{"formula": "ZrAg2Cs2Te4", "sg": "C222", "xc": "HSE06 with spin-orbit coupling", "excess of the least direct gap over the band gap by HSE06 with spin-orbit coupling [eV]": 0.33, "narrowing of HSE06's band gap by spin-orbit coupling [eV]": 0.03}
{"formula": "zinc-blende CdS", "sg": "F-43m", "xc": "HSE06 with spin-orbit coupling", "excess of the least direct gap over the band gap by HSE06 with spin-orbit coupling [eV]": 0.00, "narrowing of HSE06's band gap by spin-orbit coupling [eV]": 0.02}
{"formula": "Bi2Cs3Cl9", "sg": "P-3m1", "xc": "HSE06 with spin-orbit coupling", "excess of the least direct gap over the band gap by HSE06 with spin-orbit coupling [eV]": 0.14, "narrowing of HSE06's band gap by spin-orbit coupling [eV]": 1.11}
{"formula": "Zn2AlAsTe2", "sg": "P3m1", "xc": "HSE06 with spin-orbit coupling", "excess of the least direct gap over the band gap by HSE06 with spin-orbit coupling [eV]": 0.00, "narrowing of HSE06's band gap by spin-orbit coupling [eV]": 0.30}
{"formula": "rock-salt SnSe", "sg": "Fm-3m", "xc": "HSE06 with spin-orbit coupling", "excess of the least direct gap over the band gap by HSE06 with spin-orbit coupling [eV]": 0.00, "narrowing of HSE06's band gap by spin-orbit coupling [eV]": -0.21}
{"formula": "Au3Cs3P2", "sg": "R-3m", "xc": "HSE06 with spin-orbit coupling", "excess of the least direct gap over the band gap by HSE06 with spin-orbit coupling [eV]": 0.18, "narrowing of HSE06's band gap by spin-orbit coupling [eV]": 0.15}
{"formula": "CuSrTeF", "sg": "P4/nmm", "xc": "HSE06 with spin-orbit coupling", "excess of the least direct gap over the band gap by HSE06 with spin-orbit coupling [eV]": 0.00, "narrowing of HSE06's band gap by spin-orbit coupling [eV]": 0.21}
{"formula": "SnAgLiTe2", "sg": "P4/nmm", "xc": "HSE06 with spin-orbit coupling", "excess of the least direct gap over the band gap by HSE06 with spin-orbit coupling [eV]": 0.03, "narrowing of HSE06's band gap by spin-orbit coupling [eV]": 0.12}